DFT results

At the r2SCAN on HSE06 geometries level, the H(i)–B(N) center in hexagonal BN (at the measured lattice, charge 0, spin 1/2, about Cs symmetry, nucleus: N with 3 B at 1.43 to 1.46 Å, 2.55 Å from the atom with the most spin, mean of 2 alike) shows a quadrupole coupling eQVzz/h of ¹⁴N of -0.53 MHz and a net spin on the atom (in its Voronoi cell) of 0.025 electrons.

At the PBEsol on r2SCAN geometries level, the Hf recoil in HfO2 (monoclinic (baddeleyite), β = 99° with a < b < c, 7-coordinated by O, N = 192, T = 0 K, recoil roughly 3° off a bond, towards that neighbour, 3° from the direction to a bonded neighbour, 112° from the c axis, 0.2 Å miss distance from the O atom 2.0 Å ahead, one trajectory, recoil energy 51.4 eV) (remark: not checked against measurements) shows an energy stored in the relaxed damage of 12.68 eV.

At the HSE level, Re(Ga) in GaP (minimum-energy configuration at every charge state) (remark: not checked against measurements) shows a relaxation volume (charge -1, Fermi level at the valence band top) of -2.1 Å³, a relaxation volume (charge -1, Fermi level at the conduction band bottom) of 1.1 Å³, a slope of the formation energy with tensile biaxial strain in the (001) plane (charge -1, Fermi level at the valence band top) of 13 meV/%, a slope of the formation energy with tensile strain under uniaxial stress along [110] (charge -1, Fermi level at the valence band top, minimum over orientations) of -6 meV/% and a slope of the formation energy with tensile strain under uniaxial stress along [110] (charge -1, Fermi level at the valence band top, maximum over orientations) of 19 meV/%.

At the HSE06 on r2SCAN+rVV10 geometries level, Pca2₁ HfO2 with Mg on 6.25% and Nb on 12.5% of the cation sites (zero pressure, single Hf26Nb4Mg2O64 SQS realization, uniform (no nucleation or domain walls) switching through the tetragonal phase) (remark: the tetragonal structure is distorted) shows a calculated band gap (at the transition state) of 4.48 eV.

At the RPBE//rev-vdW-DF2 level, Ti(N(CH3)2)2Cl2 adsorbed on Al-terminated γ-TiAl(110) precovered with 7.3 CH3 per nm² (1.37 nm² surface supercell) (remark: the same calculation in rev-vdW-DF2 missed its lab check on clean surfaces; the surface itself rearranges; the layer rearranges into a lower form than its reference; an adsorbed state may be short-lived; it binds differently on the clean surface) shows a change in adsorption energy from the clean surface (positive if weaker) of 0.91 eV.

At the RPBE//rev-vdW-DF2 level, the reaction SiH3Cl* → SiH2Cl* + H* on Si-terminated tetragonal MoSi2(112) precovered with 2.4 (CH3)3CN per nm² (1.65 nm² cell) (remark: not checked against measurements) shows a reaction energy (each species adsorbed separately) of -0.37 eV.

At the r²SCAN level, Ru on the Co site at the Σ5 (310)[001] symmetric tilt GB in CaF₂-type CoSi2 (1.12 solutes per nm² of boundary) (remark: not checked against measurements; a lower structure may exist) shows a segregation energy from the same sort of site in bulk CoSi2 (negative if bound) (most stable site) of -1.34 eV.

According to r2SCAN + transition-state theory with a kT/h prefactor, a Si dangling bond (backed by two Si and one O) near the interface of Al2O3 on Si(001) (0.6 Å into the Si from interface 1, the upper (001) face of Si against Al2O3, total charge 0, reaction: Si-H + NH3 → Si-NH2 + H2) (remark: one path at one site in one model; the bonds that change differ from those named; the products have a lower arrangement; not checked against measurements) has a log10 of the zero-point-corrected reverse rate per second (at 125 °C) of 5.4 and a log10 of the zero-point-corrected reverse rate per second (at 400 °C) of 8.7.

At the rev-vdW-DF2 level, the band of the antisymmetric N-H stretch of NH2 bonded to Hf (3 modes per cell) at the reacting site before the step N-H* + N-Hf(NH2)3* → (N)2Hf(NH2)2* + NH3 (earlier: HfCl4 binds at N-H and loses Cl as HCl, then NH3 replaces the grafted group's Cl with NH2, releasing HCl (three times)) on β-Si3N4(0001) covered with NH2 (6.0 nm⁻²) and NH (6.0 nm⁻²) (1.5 nm² supercell) (remark: such values missed their lab check in r2SCAN+rVV10) shows a harmonic wavenumber (intensity-weighted mean) of 3455 cm-1.

According to DD-r2SCAN, the Zr(Sc)–N(O) center in cubic Sc2O3 (minimum-energy configuration at every charge state) (remark: not checked against measurements) has a transition level above valence band (+1/0) of 2.27 eV, a pressure coefficient of the transition level's height above the valence band (+1/0) of -4 meV/GPa and a pressure coefficient of the transition level's depth below the conduction band (+1/0) of 12 meV/GPa.

At the r²SCAN level, PdSi (space group Pnma) (MnP-type, b < a < c, uniaxial tension along [001], all other stress components relaxed) shows a volume change (at 15% tensile strain) of 1.1 %, a volume change (at 17.5% tensile strain) of 1.0 % and a volume change (at 20% tensile strain) of 0.6 %.

At the r2SCAN ΔSCF level, an O atom (of a hydroxyl; neighbours Zn at 1.89 Å (which has 2 O), Zn at 1.97 Å (4 O); H at 0.984 Å; 0.98 Å from the defect) at interstitial H (charge -1; as a hydroxyl; nearest metals Zn at 2.3 Å, Zn at 2.4 Å, Ga at 2.6 Å, Zn at 2.9 Å and Ga at 2.9 Å) in Ga-Zn-O in the amorphous phase (Ga:Zn at. ratio 1:1) (remark: a learned potential made the glass; metals trap two of the electrons; includes a lasting rearrangement of the glass; without the cell's charged background, about 0.2 eV higher per unit of positive charge) shows a core-level O 1s binding-energy shift (relative to its element's mean in the defect-free film) of 0.84 eV.

At the ωB97M-V//ωB97X-D3(BJ) level, the Hf(CH3O)3(HCHO) + CH4 abstraction channel of the gas-phase Hf(CH3O)4 + CH3 reaction shows a Eckart tunneling factor at the highest transition state (100 °C) of 8.1, a Eckart tunneling factor at the highest transition state (200 °C) of 3.4, a Eckart tunneling factor at the highest transition state (300 °C) of 2.2 and a Eckart tunneling factor at the highest transition state (400 °C) of 1.8.

At the rev-vdW-DF2//r2SCAN+rVV10 level, fluorinated anatase TiO2(001), with 4.7 terminal F per nm², after adsorbing 6.2 HF per nm² (1.28 nm² cell) (remark: a rebuilt layer, which a real surface needn't reach) shows a shift of the vacuum level from the unmodified surface (against the potential deep in the slab) of -0.42 eV.

At the HISS level, C on O's site next to interstitial Cu in α-quartz SiO2 (space group P3221) (net spin 1 μB at charge 0 and 0 μB at charge -1, in a metastable form at charge 0) (remark: one vibration describes it poorly; such barriers missed their lab check, and real ones can be far lower) shows a Marcus capture barrier (electron capture at charge 0) of 1.02 eV.

According to r2SCAN+rVV10, a 6-atom Zn cluster on monolayer MoS2 (lowest form found, unreacted with the surface) (remark: this method missed its lab check; a larger cell may hold a lower, longer shape) has a binding energy per atom against isolated adatoms (positive if bound) of 0.44 eV, an energy to detach one atom as an isolated adatom of 0.77 eV, an energy per atom relative to the bulk metal of 1.06 eV, a binding energy per atom against free atoms (positive if bound) of 0.63 eV, an energy to split into adsorbed clusters of 4 and 2 atoms of 1.08 eV and an energy to split into adsorbed clusters of 3 and 3 atoms of 0.91 eV.

According to PBEsol ΔSCF on r2SCAN+rVV10 geometries, a Si atom (bonded to 4 Cl, and to N of the surface) of intact adsorbed SiCl4 on NH2/H-terminated Si(100)-(2×1) (one of each per dimer, all NH2 on the same side of the dimer row) (adsorbate coverage of 0.85 per nm²) (remark: not checked against measurements; less sure, as electrons probably drifted into a level that the hole pulls down) has a core-level Si 2p3/2 binding-energy shift (relative to Si bonded to 4 Cl in gaseous SiCl4) of -2.71 eV.

At the RPBE//rev-vdW-DF2 level, CCO adsorbed on RuAl(110) exposing both Al and Ru atoms (remark: the same calculation in rev-vdW-DF2 missed its lab check) shows a formation energy (against CH4(g), H2O(g) and H2(g)) of 3.49 eV.

At the r²SCAN level, Ni-segregated Rh(111)/Ti(0001) coincidence interface (most strongly compressed Rh site, area per solute 1.00 nm², surface cells matched 16:13, θ = 13.9°, ε(Ti) = 1.6% and 1.6%) (remark: not checked against measurements; an idealized interface, with no sites tried inside the Ti; a lower structure may exist) shows a segregation energy from a substitutional site in bulk Rh (negative if bound) of -0.14 eV.

According to r2SCAN+rVV10, interstitial P in Mg3CdTe4 (space group P-43m) (an ordered alloy) (remark: a lower state may be missing) has a unpaired electrons (charge +1) of 0.0, a unpaired electrons (charge 0) of 1 and a unpaired electrons (charge -1) of 0.0.

At the r2SCAN with HSE06 band edges level, Re on Li's site in ferroelectric LiNbO3 (space group R3c) (remark: a charge may not be stable; such peaks were too low in GaN) shows an emission peak if radiative (hole capture at charge +3) of 1.49 eV.

At the RPBE on r2SCAN+rVV10 geometries level, a shorted capacitor of polar (Pca21) Hf0.5Zr0.5O2 (001) between RuAl(110) electrodes (8 cation planes thick, ordered alloy, CsCl-type RuAl strained to fit the film, abrupt single-domain model, polarization counted from cubic fluorite, with 1/2 O added for each outermost cation at its top interface) (remark: not checked against measurements) shows a difference between the polarities in the two interfaces' mean electron barrier (polarized up minus down) of -0.03 eV and an energy difference between the polarities (polarized up minus down) of -0.30 J/m².

According to RPBE on r2SCAN geometries, Re(Si) in IrSi (space group Pnma) (remark: not checked against measurements) has a solution energy (against bulk Re and bulk Si) of 2.91 eV.

According to HSE06 ΔSCF on r2SCAN+rVV10 geometries, a C atom (bonded to 2 H, O and C) of intact adsorbed EtOH on clean (111)-oriented Cu2O surface (adsorbate coverage of 0.81 per nm²) (remark: its lab check passed, but had no case like this; another termination may be more stable; the surface is metastable, as it has a lower form; includes a rearrangement of the slab; less sure, as electrons probably drifted into a level that the hole pulls down) has a core-level C 1s binding energy (from the vacuum level of the adsorbate-free surface, calibrated to one measured line) of 292.25 eV.

At the HSE06 on r2SCAN geometries level, an O atom (bonded to 4 In at 2.11 to 2.27 Å) in amorphous In-Zn oxide (In:Zn = 2:1) (defect-free, quenched sample 6) (remark: such values missed their lab check; a learned potential made the glass) shows a quadrupole coupling C_Q of ¹⁷O of 0.83 MHz.

At the HSE06 ΔSCF on r2SCAN+rVV10 geometries level, a B atom (bonded to 3 O of the surface) of the adsorbed product of the step O-H* + (O)2BCl* → (O)3B* + HCl (earlier: BCl3 binds at O-H and loses Cl as HCl, then the grafted group loses Cl as HCl to another O-H) on hydroxylated α-Al2O3(0001), with 15.3 bridging OH per nm² (coverage 0.73 per nm²) (remark: not checked against measurements; the product may have lower forms) shows a core-level B 1s binding-energy shift (relative to B bonded to 3 Cl in gaseous BCl3) of -3.85 eV.

At the r2SCAN+rVV10 level, the reaction Ti-O + HCl → Ti-Cl + H-O of one molecule with one Ti-O bond in amorphous SrTiO3 (at one 1.79 Å bond picked for a low transition state, with the attacked Ti bonded to 5 O, and the leaving O to 2 Ti and 1 Sr at angles of 106° and 157° to the bond) (remark: this method missed its lab check on reaction energies; a learned potential made the glass; other bonds change too; the search is unsure in glasses with a metal; the molecule falls apart with no barrier; the attacked bond doesn't fully break) shows a reaction energy (from the free gas and the empty glass, negative if favourable) of -0.93 eV.

According to RPBE, RuSi (space group Pm-3m) (fully relaxed (112)[-1-11] shear deformation) (remark: not checked against measurements; in r2SCAN an instability sets in before the peak) has an engineering shear strain at the peak stress of 21 %.

According to RPBE//rev-vdW-DF2, CH3CH(CH3)OH* on Ir(111) with C5H5 preadsorbed at 1.9 nm⁻² (1.61 nm² surface supercell) (remark: the same calculation in rev-vdW-DF2 missed its lab check on clean surfaces; the layer has a lower arrangement that the search missed; the clean surface's cell may differ in width; it binds differently on the clean surface) has a change in adsorption energy from the clean surface (positive if weaker) of 0.33 eV.

According to RPBE, S on Si's site near Si on Ti's site in TiSi2 (space group Fddd) (a shortest, b intermediate, c longest) (remark: not checked against measurements) has a formation energy relative to that of off-center S on Ti's site of -0.17 eV.

At the HSE06 on r2SCAN geometries level, an O atom (bonded to 2 In and 2 Zn; 3.04 Å from the defect) at an O vacancy holding one H (charge +1; as H on metal; the missing O was bonded to 3 In; nearest metals In at 2.1 Å, In at 2.3 Å, In at 2.5 Å, Zn at 3.4 Å and In at 3.5 Å) in a-In–Ga–Zn–O with cation ratio In:Ga:Zn = 5:1:6 (remark: such values missed their lab check; a learned potential made the glass; the sign means little, as η is near 1) shows a quadrupole coupling C_Q of ¹⁷O of -2.87 MHz.

According to DD-PBE0 on HSE06 geometries, N on O's site next to Sn on Ga's site in β-Ga2O3 (space group C2/m) (charge +1, spin 1/2, on the Ga site with 6 O at a mean 2.00 Å and the O site with 3 Ga at a mean 1.87 Å, about Cs symmetry, nucleus: Ga with 3 O at 1.82 to 1.85 Å and 1 N at 1.89 Å, 1.89 Å from the atom with the most spin, mean of 2 alike) has a quadrupole coupling eQVzz/h of ⁶⁹Ga of 15.6 MHz and a net spin on the atom (in its Voronoi cell) of -0.002 electrons.